am-InGaZnO4, H atom (of a hydroxyl; nearest O at 0.995 and 1.66 Å; its O has Ga at 1.84 Å (which has 5 O), Zn at 2.00 Å (5 O)) at interstitial H (charge -1; as a hydroxyl; nearest metals Zn at 2.3 Å, Ga at 2.5 Å, Zn at 2.8 Å, Ga at 2.9 Å and Ga at 3.2 Å); r²SCAN (remark: such values missed their lab check, which had only other elements; a learned potential made the glass; it may ionize in a larger cell; metals trap two of the electrons, and in HSE06 such forms are almost never as stable as charge +1; includes a lasting rearrangement of the glass); NQCC C_Q for ²H: 0.207 MHz; EFG tensor asymmetry: 0.09